- SnGdO (P4/nmm, No. 129): DFT (PBEsol) V/N 20 A^3/atom
- Ni2PtCoFe2 (P4mm, No. 99), biaxially strained by -2.4% in the (110) plane: HSE06 hybrid DFT (remark: doubtful: it relaxed to a cell whose proportions differ from the given one's by over 8%) DOS within ~0.2 eV of EF 0.307 states/eV per atom, near-EF spin polarization -30.40 %, max. atomic spin moment ms 3.441 μB, average in-plane stress (tensile positive) -2.604 GPa